Calculated properties

r²SCAN+SOC run on Y2TeS in P6_3/mmc finished: density of states within about 0.4 eV of the Fermi level = 0.320 states/eV per atom